Computed values

Formula  Case  Functional  Remark  Result
amorphous HfO2 with 6.7 OH per nm²  reaction O-H* + TiCl4 → O-TiCl3* + HCl, 1.19 nm² cell, gas at 10 Pa  transition-state theory on HSE06-D3(BJ)//r2SCAN+rVV10  not checked against measurements; one patch of a glass that a learned potential made  Ea for desorption of the gaseous product (Arrhenius, 250 °C) 0.21 eV; log10[k_des(product) (s⁻¹)] at 250 °C 12.6
amorphous SiO₂ surface bearing 4.1 OH groups per nm²  reaction O-H* + Ru(EtCp)2 → O-Ru(EtCp)* + EtCpH (Ru(EtCp)2 = bis(ethylcyclopentadienyl)ruthenium) at a full inhibitor layer of butyl(dimethylamino)dimethylsilane (bound by SiMe2(nBu)(NMe2) + H* → SiC6H15* + C2H7N; 2.1 per nm²), less one molecule per cell,, 1.45 nm² supercell, gas pressure 10 Pa  transition-state theory on r2SCAN+rVV10  not checked against measurements; one patch of a glass that a learned potential made; the separated products may be too high; the slab has a lower form; with estimated vibrations  Ea for desorption of the gaseous product (Arrhenius, 250 °C) 1.33 eV; log10 of the frequency factor for desorption of the gaseous product in s⁻¹ at 250 °C 16.9; log10[k_des(product) (s⁻¹)] at 250 °C 4.0
amorphous Al₂O₃ surface bearing 7.2 OH groups per nm²  reaction O-H* + MoO2Cl2 → O-MoO2Cl* + HCl at a full inhibitor layer of pyrrole (bound by pyrrole + OH* → C4H4N* + H2O; 2.7 per nm²), less one molecule per cell,, 1.11 nm² supercell, gas pressure 10 Pa  transition-state theory on HSE06-D3(BJ)//r2SCAN+rVV10  not checked against measurements; one patch of a glass that a learned potential made; the slab has a lower form; with estimated vibrations  Ea for desorption of the gaseous product (Arrhenius, 400 °C) 0.38 eV; log10[k_des(product) (s⁻¹)] at 400 °C 12.2
β-Si₃N₄(0001) with surface group densities of 6.0 nm⁻² (OH) and 6.0 nm⁻² (NH)  reaction O-H* + SiMe2(NMe2)2 → O-SiMe2(NMe2)* + HNMe2 (SiMe2(NMe2)2 = bis(dimethylamino)dimethylsilane), 1.50 nm² supercell, gas pressure 10 Pa  transition-state theory on optB88-vdW//r2SCAN+rVV10  not checked against measurements; the slab has a lower form  Ea for desorption of the gaseous product (Arrhenius, 250 °C) 0.89 eV; log10[k_des(product) (s⁻¹)] at 250 °C 8.0